Within HSE06, interstitial hydrogen in low-density amorphous InGaZnO<sub>4</sub> (5.24 g/cm³) (per-site values, averaged) (remark: a learned potential made the glass; not checked against measurements; in r2SCAN it would probably ionise first at some sites; a larger cell would probably lower r2SCAN's barrier at some sites) is found to have a lowest single-hop barrier from metal-bound H to hydroxyl, charge state -1 of 1.16 eV.
Within r²SCAN+rVV10, polar orthorhombic (Pca21) HfO2 with In on 6.25% of the cation sites and Ta on 6.25% of the cation sites (stress-free, one quasi-random Hf28In2Ta2O64 cell, single domain, axis 1 the long one and 3 along the polarization as counted from fluorite) is found to have a clamped-ion term e33^(0) of 0.62 C m⁻², an e33 (internal-strain contribution) of -2.04 C m⁻² and a C33 (clamped-ion) of 452 GPa.
the gas-phase ligand exchange CoCp2 + AlH3 → CoHCp + AlH2Cp was studied in PW6B95-D3(BJ)//ωB97X-D3(BJ) (remark: not checked against measurements), where its enthalpy of reaction at 298 K equals 74.9 kJ/mol.
The reaction [C6H4N3]* + MoO2Cl2 → Cl* + [C6H4N3]MoO2Cl at a full inhibitor layer of benzotriazole (bound by benzotriazole + NH2* → C6H4N3* + NH3; 3.4 per nm²), less one molecule per cell, on amorphous Si<sub>3</sub>N<sub>4</sub>, surface groups: 4.3 NH<sub>2</sub>/nm² + 4.3 NH/nm² (lateral cell area 1.16 nm², under 10 Pa of gas) was studied in transition-state theory on r²SCAN+rVV10 (remark: not checked against measurements; from a constrained structure, not a true saddle; its edge-sharing tetrahedra may be unusually reactive; one patch of a glass that a learned potential made; the slab has a lower form; with estimated vibrations), where its log10 of the net turnover frequency in s⁻¹ at 250 °C, neglecting competing reactions equals -1.5, its log10 of the net turnover frequency in s⁻¹ at 400 °C, neglecting competing reactions equals -1.2 and its log10 of the net turnover frequency in s⁻¹ at 550 °C, neglecting competing reactions equals -1.0.
F atom transfer from adsorbed SiClF<sub>3</sub> to the Si-terminated (112) surface of tetragonal WSi<sub>2</sub>, leaving SiClF<sub>2</sub>* was studied in RPBE//rev-vdW-DF2 (remark: not checked against measurements), where its energy change of the surface reaction, each species adsorbed on its own equals -1.05 eV.
The point defect Cu<sub>Ti</sub> in rutile titania (space group P4<sub>2</sub>/mnm) (charge -2, spin 1/2, about C2h symmetry, nucleus: O with 2 Ti at 1.85 Å and 1 Cu at 2.09 Å, 2.09 Å from the atom with the most spin, mean of 2 alike) was studied in PBEsol on HSE06 geometries, where its isotropic part of the ¹⁷O hyperfine tensor equals -6.04 MHz, its axial component of the ¹⁷O hyperfine tensor, (A∥ − A<sub>iso</sub>)/2 equals -2.16 MHz, its ¹⁷O quadrupolar coupling constant C<sub>Q</sub> equals -1.99 MHz and its ∫(ρ↑ − ρ↓) dV over the atom's Voronoi cell equals 0.009 electrons.
the gas-phase dissociative electron attachment e⁻ + SnMe(SiH3) → SnMe + SiH3⁻ was studied in ωB97M-V//ωB97X-D3(BJ) (remark: not checked against measurements), where its thermochemical threshold at 0 K equals 0.75 eV.
acetylacetone (enol) adsorbed on bare wurtzite ZnO(10-10) (coverage 0.75 per nm², reacted: split into C5H7O2 (on Zn) and H (on O), 1 O-H bond opened) was studied in r²SCAN+rVV10 (remark: other products may be lower), where its adsorption energy of the reacted state relative to the gas-phase molecule (negative if exothermic) equals -2.42 eV.
the gas-phase reaction Fe(vtms)(CO)4 → Fe(CO)4 + SiMe3(vinyl) (vtms: vinyltrimethylsilane) was studied in r²SCAN-D4//PBE0-D3(BJ) (remark: this method missed its lab check; a ground state's spin is unsure), where its bond dissociation enthalpy, ΔH_298 equals 135.7 kJ/mol.
An inhibitor layer of butanal (bound by butanal → C4H7O* + ½ H2) on bare Pt(111) (1.67 nm² cell, 0.6 molecules per nm²) was studied in r²SCAN+rVV10, where its average length of the C–Pt bonds anchoring the molecules to the surface equals 1.95 angstrom, its average length of the O–Pt bonds anchoring the molecules to the surface equals 2.19 angstrom, its mean Bader charge of the largest adsorbed fragment of a molecule equals -0.02 e and its change in the surface-normal dipole moment per cell compared with the uninhibited surface, positive if its positive end is on the vacuum side equals 0.52 e Å.
an isolated neutral Fe–Fe atom pair (lowest electronic state identified) was studied in scalar-relativistic r²SCAN, where its ε<sub>HOMO</sub>(R = 2 Å) equals -4.32 eV.
A surface P atom (bonded to H and 3 In; 0.4 Å below the adsorbate-free surface's top heavy atom) beside reacted HBr (split into Br (on In) and H (on P)) on clean InP(110) (coverage = 0.68/nm2) was studied in r²SCAN on r²SCAN+rVV10 geometries (remark: other products may be lower), where its initial-state Bader charge of P (no core hole) equals -0.19 e and its Bader charge of P with the core hole (hole charge included) equals -0.58 e.